Computed values

According to r²SCAN, orthorhombic BaCuZn₂ [Cmcm] has a longest distance from Ba to its first shell of neighbours of 3.160 Å.

At the r²SCAN level, trigonal MoIrCuAl₅ [P3m1] shows a density of states within about 0.2 eV of the Fermi level of 0.538 states/eV per atom.

At the MACE-MPA-0 (machine-learned potential) level, orthorhombic Mn₂C [Pnnm] (uniaxial [010] strain of +1.6%, laterally clamped) shows an energy relative to the unstrained cell of 1.778 meV/atom and a uniaxial stress, positive in tension of 3.729 GPa.

According to r²SCAN, orthorhombic HfZrAg₄ [Immm] has a theoretical band gap of 0.0 eV.

According to PBEsol+DMFT, tetragonal Fe₄CoGa₅ [P4/mmm] (biaxially strained by +1% in the (001) plane) has a largest lasting moment of a d shell in the paramagnet of 0.744 μB, a largest instantaneous moment of a d shell of 1.829 μB and a mass enhancement of the quasiparticles of 1.829.

According to r²SCAN, monoclinic La₄Al₃Cd [C2/m] has a volume of 27 Å³ per atom.

At the r²SCAN level, cubic Ir₇Sn [Fm-3m] (under uniaxial strain of +2.4% in the [110] direction) shows a density of states within about 0.2 eV of the Fermi level of 0.762 states/eV per atom, an energy relative to the unstrained cell of 11.24 meV/atom and a uniaxial stress, positive in tension of 9.891 GPa.

At the PBEsol level, monoclinic AuSi₄As₂ [C2/m] shows a density of states within about 0.2 eV of the Fermi level of 0.285 states/eV per atom.